Simulation summary

* YMo₁₆O₄₄ (P1, #1): r²SCAN+U effective density of states in the valence band at room temperature 1.7e+20 per cm³, energy separation to the next valence band of the same spin 0.03 eV, energy offset to the valence-band maximum of the other spin channel 0.09 eV
* BiNiO₃ (R3, #146): r²SCAN+U effective density of states in the valence band at room temperature 2.9e+20 per cm³, energy separation to the next valence band of the same spin 0.66 eV, energy offset to the valence-band maximum of the other spin channel 0.12 eV
* V₃Mo(PO₄)₆ (P1, #1): r²SCAN+U effective density of states in the valence band at room temperature 3.4e+20 per cm³, energy separation to the next valence band of the same spin 0.02 eV, energy offset to the valence-band maximum of the other spin channel 1.27 eV
* Sr₃GdCoO₆ (R3̄c, #167): r²SCAN+U effective density of states in the valence band at room temperature 5.3e+19 per cm³, energy separation to the next valence band of the same spin 0.18 eV, energy offset to the valence-band maximum of the other spin channel 0.05 eV
* CaEu2B10O19 (C2): r2SCAN effective density of states in the valence band at room temperature 6.4e+20 per cm³, energy separation to the next valence band of the same spin 0.04 eV, energy offset to the valence-band maximum of the other spin channel 0.23 eV
* YCl₂ (R3m, #160): r²SCAN+rVV10 effective density of states in the valence band at room temperature 6e+18 per cm³
* Ni(NH₂SO₃)₂·4H₂O (P1̄, #2): r²SCAN+U+rVV10 effective density of states in the valence band at room temperature 7.2e+20 per cm³, energy separation to the next valence band of the same spin 0.39 eV, energy offset to the valence-band maximum of the other spin channel 0.62 eV
* TlAuUSe₃ (Cmcm, #63): r²SCAN+rVV10 effective density of states in the valence band at room temperature 5.5e+19 per cm³, energy separation to the next valence band of the same spin 0.00 eV, energy offset to the valence-band maximum of the other spin channel 0.46 eV
* C₁₀H₂₆Co₃N₄O₂₀P₄ (P1̄, #2): r²SCAN+U+rVV10 effective density of states in the valence band at room temperature 8.8e+20 per cm³, energy separation to the next valence band of the same spin 0.07 eV, energy offset to the valence-band maximum of the other spin channel 0.00 eV
* RbBe2VF8 (R-3): r²SCAN+U effective density of states in the valence band at room temperature 2.5e+21 per cm³, energy separation to the next valence band of the same spin 0.00 eV, energy offset to the valence-band maximum of the other spin channel 2.34 eV
* Fe₃O₂F₄ (C2, #5): r²SCAN+U effective density of states in the valence band at room temperature 1.7e+21 per cm³, energy separation to the next valence band of the same spin 0.25 eV, energy offset to the valence-band maximum of the other spin channel 1.21 eV
* Cs₂NaZrCl₆ (Fm3̄m, #225): r²SCAN+rVV10 effective density of states in the valence band at room temperature 6.8e+20 per cm³
* Li₃CrO₄ (P2₁2₁2₁, #19): r²SCAN+U effective density of states in the valence band at room temperature 9.7e+20 per cm³, energy separation to the next valence band of the same spin 0.00 eV, energy offset to the valence-band maximum of the other spin channel 2.32 eV
* C36H34N2NiO6 (P-1): r²SCAN+rVV10 effective density of states in the valence band at room temperature 5.1e+20 per cm³, energy separation to the next valence band of the same spin 0.00 eV, energy offset to the valence-band maximum of the other spin channel 0.00 eV
* Li₄MgNi₃O₈ (P2/c, #13): r²SCAN+U effective density of states in the valence band at room temperature 2.5e+19 per cm³, energy separation to the next valence band of the same spin 0.15 eV, energy offset to the valence-band maximum of the other spin channel 1.00 eV
* BaVMoO6 (C2): r²SCAN+U effective density of states in the valence band at room temperature 2.8e+20 per cm³, energy separation to the next valence band of the same spin 1.50 eV, energy offset to the valence-band maximum of the other spin channel 1.64 eV
* ZnInMoF₆ (P312, #149): r²SCAN+U effective density of states in the valence band at room temperature 8.7e+19 per cm³, energy separation to the next valence band of the same spin 0.50 eV, energy offset to the valence-band maximum of the other spin channel 0.35 eV
* CsNp(PO4)2 (P-3): r2SCAN effective density of states in the valence band at room temperature 7.8e+20 per cm³, energy separation to the next valence band of the same spin 0.27 eV, energy offset to the valence-band maximum of the other spin channel 0.78 eV
* Cs₂Pu₃RuO₁₂ (C2/m, #12): r2SCAN effective density of states in the valence band at room temperature 1.7e+20 per cm³, energy separation to the next valence band of the same spin 0.30 eV, energy offset to the valence-band maximum of the other spin channel 1.08 eV
* CsNpSe₂ (P6₃/mmc, #194): r²SCAN+rVV10 effective density of states in the valence band at room temperature 2.1e+19 per cm³, energy separation to the next valence band of the same spin 0.00 eV, energy offset to the valence-band maximum of the other spin channel 1.85 eV
* RbMnSn₂Cl₈ (P1̄, #2): r²SCAN+U+rVV10 effective density of states in the valence band at room temperature 4.3e+19 per cm³, energy separation to the next valence band of the same spin 0.28 eV, energy offset to the valence-band maximum of the other spin channel 0.01 eV
* Pu₂O(PO₄)₂ (Cmce, #64): r2SCAN effective density of states in the valence band at room temperature 5.4e+20 per cm³, energy separation to the next valence band of the same spin 0.00 eV, energy offset to the valence-band maximum of the other spin channel 1.30 eV
* Ag₃AmF₇ (Cm, #8): r2SCAN effective density of states in the valence band at room temperature 4.1e+20 per cm³, energy separation to the next valence band of the same spin 0.04 eV, energy offset to the valence-band maximum of the other spin channel 0.10 eV
* Na₂USnCl₈ (P2/m, #10): r²SCAN+U effective density of states in the valence band at room temperature 8.7e+19 per cm³, energy separation to the next valence band of the same spin 0.68 eV, energy offset to the valence-band maximum of the other spin channel 0.04 eV
* CuZnBr₄ (I4̄, #82): r²SCAN+rVV10 effective density of states in the valence band at room temperature 2.8e+20 per cm³, energy separation to the next valence band of the same spin 0.00 eV, energy offset to the valence-band maximum of the other spin channel 0.00 eV
* NaCu2CmF8 (I422): r2SCAN effective density of states in the valence band at room temperature 6.7e+20 per cm³, energy separation to the next valence band of the same spin 0.10 eV, energy offset to the valence-band maximum of the other spin channel 0.52 eV
* Rb₂Ni(H₂P₂O₇)₂·2H₂O (P1̄, #2): r²SCAN+U effective density of states in the valence band at room temperature 9e+20 per cm³, energy separation to the next valence band of the same spin 0.01 eV, energy offset to the valence-band maximum of the other spin channel 0.00 eV
* FeV₆Sb₃O₂₄ (R3, #146): r²SCAN+U effective density of states in the valence band at room temperature 1.1e+21 per cm³, energy separation to the next valence band of the same spin 0.00 eV, energy offset to the valence-band maximum of the other spin channel 0.01 eV
* BaCoV₂O₈ (P3̄, #147): r²SCAN+U effective density of states in the valence band at room temperature 5.3e+20 per cm³, energy separation to the next valence band of the same spin 0.00 eV, energy offset to the valence-band maximum of the other spin channel 0.11 eV
* Na₃LaNp₂Se₆ (C2/m, #12): r²SCAN+rVV10 effective density of states in the valence band at room temperature 5.2e+19 per cm³, energy separation to the next valence band of the same spin 0.00 eV, energy offset to the valence-band maximum of the other spin channel 1.66 eV
* SrPaMoO₆ (P3̄1c, #163): r2SCAN effective density of states in the valence band at room temperature 1.2e+21 per cm³, energy separation to the next valence band of the same spin 0.00 eV, energy offset to the valence-band maximum of the other spin channel 2.52 eV
* ZnMnF6 (P-31c): r²SCAN+U effective density of states in the valence band at room temperature 1.2e+21 per cm³, energy separation to the next valence band of the same spin 0.00 eV, energy offset to the valence-band maximum of the other spin channel 0.01 eV